Crystal & System & Theory & Remark & Result \\
\hline
the aqueous cleavage of the Si-N bond of Si(CH3)3-NHSiH3 (a cluster model of SiCN) by H2PO4⁻ & 3 further explicit waters, etchant at 1 mol/L, direct path with no adduct & ωB97M-V/SMD//B3LYP-D4 & this method missed its lab check; ωB97M-V's Si-N barriers are far below those from measured etch rates & ΔG‡(25 °C, largest rise from reactants or any earlier minimum) 84.7 kJ mol⁻¹; log10 of the per-bond transition state theory rate in s⁻¹ at 25 °C in 1 M etchant -2.1; Eyring log(k$_{2}$/M⁻¹ s⁻¹) per bond at 25 °C and infinite dilution -2.1 \\
α-cristobalite SiO$_{2}$(101) surface with 4.9 single silanol groups per nm² & band of the Ta-O stretch of OH bonded to Hf and Ta (one mode per cell) at the reacting site after the step Ta-O-H* + HfCl4 → Ta-O-HfCl3* + HCl (earlier: TaCl5 binds at O-H and loses Cl as HCl, then H2O replaces the grafted group's Cl with OH, releasing HCl (four times)), 1.6 nm² supercell & PBEsol & the product may have lower forms & mean internuclear distance r of the bonds taking part in the stretch 2.084 Å \\
interstitial O near the interface of amorphous HfO2 on amorphous InGa3Zn2O8 & 0.0 Å into the amorphous HfO2 from interface 2, bonded to 2 O at charge +2, bonded to 2 Hf + 1 In + 1 Zn at charge -2 & TASK & one site in one model; a metastable level in HSE06; the glass itself may hold the carrier; includes a wider rearrangement of the stack; the defect moves or rebonds away from this site; not converged with the cell's size; the same calculation in HSE06 missed its lab check & trap energy E$_{T}$ − E$_{V}$ for the -1/-2 transition, with respect to the a-InGa$_{3}$Zn$_{2}$O$_{8}$ valence band 0.21 eV \\
Si(110) with H termination away from the reaction site & reaction SiHCl3(g) → SiHCl2* + Cl* (dissociative adsorption) at two top atoms that face each other across a trough (bare Si and bare Si), surface cell area 1.25 nm² & rev-vdW-DF2//r2SCAN+rVV10 & r2SCAN+rVV10 missed its lab check on barriers & activation barrier from the adsorbed state 0.13 eV; transition state energy with respect to the isolated reactants -0.17 eV; reverse barrier 2.06 eV; overall kinetic barrier (largest cumulative energy climb between any state and a later one) 0.13 eV \\
hydroxylated monoclinic HfO2(-111), with 2.3 terminal OH, 2.3 bridging OH and 2.3 H2O per nm² & reaction O-H* + ZrCp(NMe2)3 → O-Zr(C5H5)(NMe2)2* + HNMe2 (first ligand exchange), 1.31 nm² cell & rev-vdW-DF2//r2SCAN+rVV10 & not checked against measurements & ΔE$_{ads}$ before reaction (negative if bound) -0.88 eV; reaction energy after desorption of the gaseous product, relative to the separated reactants -1.36 eV; reaction energy to the adsorbed product state, referenced to the separated reactants, before desorption -0.99 eV \\
(0001)-cut slab of B4 (wurtzite, P63mc) ZnO with 6 cationic layers and vacuum on both sides & uncovered surfaces & r2SCAN+rVV10 & not checked against measurements; the relaxation didn't fully converge; unsure, as the film's gap is nearly or fully closed in r2SCAN+rVV10; includes the effect of the field from its faces' net charge; it may have no barrier to the lower form; only metastable & surface excess energy per unit area relative to the parent crystal, averaged over both sides 1.992 J/m²; relative energy (bulk P63mc wurtzite taken as zero) 374.6 meV per cation; excess energy over the most stable geometry identified for the same slab 27 meV per cation \\
amorphous multicomponent oxide with In, Ga and Zn cations in a mole ratio of 1:3:6 & O atom (bonded to 2 Ga and 2 Zn; 3.73 Å from the defect) at an O vacancy (charge 0; the missing O was bonded to 1 In, 1 Ga and 2 Zn; nearest metals Zn at 1.6 Å, Zn at 1.7 Å, In at 2.2 Å, Ga at 2.4 Å and Zn at 2.8 Å) & HSE06 on r2SCAN geometries & such values missed their lab check; a learned potential made the glass & ¹⁷O NMR quadrupolar coupling parameter C_Q 4.51 MHz \\
a-GaZnO (Ga:Zn = 1:1) & O atom (bonded to 2 Ga and 1 Zn; 3.38 Å from the defect) at interstitial H (charge -1; as a hydroxyl; nearest metals Zn at 2.2 Å, Zn at 2.4 Å, Ga at 2.5 Å, Ga at 3.0 Å and Ga at 3.0 Å) & r2SCAN & not checked against measurements; a learned potential made the glass; metals trap two of the electrons; includes a lasting rearrangement of the glass; without the cell's charged background, about 0.2 eV higher per unit of positive charge; with the core hole its sign may differ & initial-state O 1s core-level binding energy shift relative to the O average in the defect-free film -0.27 eV; defect-induced initial-state shift in the O 1s binding energy of the same atom 0.04 eV \\